* rutile TiO2 (P4_2/mnm, no. 136), osmium at the titanium position, charge +2, spin 1, about C2h symmetry, nucleus: Ti with 6 O at 1.84 to 2.09 Å, 3.05 Å from the atom with the most spin, mean of 2 alike: r2SCAN on HSE06 geometries (remark: hardly checked against measurements for such a metal; in a test radical the isotropic part was over 25% off the all-electron value) isotropic ⁴⁷Ti hyperfine coupling a -6.48 MHz, axial ⁴⁷Ti hyperfine coupling b (A∥ = a + 2b) -0.67 MHz
* tetragonal SrTiO3 (I4/mcm, no. 140), molybdenum at the titanium position, charge 0, spin 1, about C4h symmetry, nucleus: Ti with 6 O at 1.88 to 1.99 Å, 3.9 Å from the atom with the most spin, mean of 2 alike: r2SCAN on HSE06 geometries (remark: hardly checked against measurements for such a metal; much of the isotropic part may be the PAW potential's error; some of the distortion may be the host's own; the orbital term is left out, and may be large; in a test radical the isotropic part was over 25% off the all-electron value) isotropic ⁴⁷Ti hyperfine coupling a 1.15 MHz